Calculated properties

CsTbMgTe3 in Cmcm
functional: r2SCAN+rVV10
splitting between the lowest and next conduction bands at the conduction band minimum: 0.42 eV
smallest separation ΔE<sub>min</sub> to the next band for near-edge hole states: 0.03 eV
hole effective mass in the lightest direction: 0.24 m_0
effective hole mass m<sub>h</sub>* along the direction of largest mass: 2.65 m_0
absolute VBM offset between spin channels: 0.00 eV
energy separation between the highest and second-highest valence bands at the VBM k-point: 0.10 eV

cubic BeTe in F-43m
functional: r2SCAN+rVV10
splitting between the lowest and next conduction bands at the conduction band minimum: 0.67 eV
smallest separation ΔE<sub>min</sub> to the next band for near-edge hole states: 0.00 eV
hole effective mass in the lightest direction: 0.41 m_0
effective hole mass m<sub>h</sub>* along the direction of largest mass: 0.41 m_0
absolute VBM offset between spin channels: 0.00 eV
energy separation between the highest and second-highest valence bands at the VBM k-point: 0.00 eV

monoclinic TlHo<sub>2</sub>(AsO<sub>4</sub>)<sub>3</sub> in C2/c
functional: r2SCAN+rVV10
splitting between the lowest and next conduction bands at the conduction band minimum: 0.86 eV
smallest separation ΔE<sub>min</sub> to the next band for near-edge hole states: 0.00 eV
hole effective mass in the lightest direction: 3.89 m_0
effective hole mass m<sub>h</sub>* along the direction of largest mass: 17.66 m_0
absolute VBM offset between spin channels: 0.00 eV
energy separation between the highest and second-highest valence bands at the VBM k-point: 0.01 eV

monoclinic KSrBi(BO<sub>3</sub>)<sub>2</sub> in P2<sub>1</sub>/m
functional: r2SCAN+rVV10
splitting between the lowest and next conduction bands at the conduction band minimum: 0.08 eV
smallest separation ΔE<sub>min</sub> to the next band for near-edge hole states: 0.13 eV
hole effective mass in the lightest direction: 1.18 m_0
effective hole mass m<sub>h</sub>* along the direction of largest mass: 5.82 m_0
absolute VBM offset between spin channels: 0.00 eV
energy separation between the highest and second-highest valence bands at the VBM k-point: 0.66 eV

orthorhombic LiGaSn<sub>2</sub>O<sub>6</sub> in Pnn2
functional: r2SCAN+rVV10
splitting between the lowest and next conduction bands at the conduction band minimum: 2.74 eV
smallest separation ΔE<sub>min</sub> to the next band for near-edge hole states: 0.00 eV
hole effective mass in the lightest direction: 1.35 m_0
effective hole mass m<sub>h</sub>* along the direction of largest mass: 15.25 m_0
absolute VBM offset between spin channels: 0.00 eV
energy separation between the highest and second-highest valence bands at the VBM k-point: 0.17 eV

orthorhombic La<sub>2</sub>ThHfO<sub>7</sub> in Cmcm
functional: r2SCAN+rVV10
splitting between the lowest and next conduction bands at the conduction band minimum: 0.47 eV
smallest separation ΔE<sub>min</sub> to the next band for near-edge hole states: 0.00 eV
hole effective mass in the lightest direction: 2.61 m_0
effective hole mass m<sub>h</sub>* along the direction of largest mass: 3.46 m_0
absolute VBM offset between spin channels: 0.00 eV
energy separation between the highest and second-highest valence bands at the VBM k-point: 0.12 eV

hexagonal YAg<sub>3</sub>Si<sub>2</sub>O<sub>7</sub> in P6<sub>3</sub>/m
functional: r2SCAN meta-GGA
splitting between the lowest and next conduction bands at the conduction band minimum: 1.21 eV
smallest separation ΔE<sub>min</sub> to the next band for near-edge hole states: 0.00 eV
hole effective mass in the lightest direction: 6.15 m_0
effective hole mass m<sub>h</sub>* along the direction of largest mass: 24.91 m_0
absolute VBM offset between spin channels: 0.00 eV
energy separation between the highest and second-highest valence bands at the VBM k-point: 0.11 eV

monoclinic GeSi<sub>2</sub>O<sub>6</sub> in C2/c
functional: r2SCAN+rVV10
splitting between the lowest and next conduction bands at the conduction band minimum: 2.23 eV
smallest separation ΔE<sub>min</sub> to the next band for near-edge hole states: 0.22 eV
hole effective mass in the lightest direction: 1.75 m_0
effective hole mass m<sub>h</sub>* along the direction of largest mass: 4.60 m_0
absolute VBM offset between spin channels: 0.00 eV
energy separation between the highest and second-highest valence bands at the VBM k-point: 0.42 eV